Computed values

crystal & space group & system & theory & calculated band gap [eV] \\
\hline
Ca2Ga0.5Al1.5O5 & Ima2, orthorhombic & randomly mixed alloy & HSE06 & 4.97 \\
Sc3Cu4Ge4 & Immm, orthorhombic & - & r2SCAN & 0.00 \\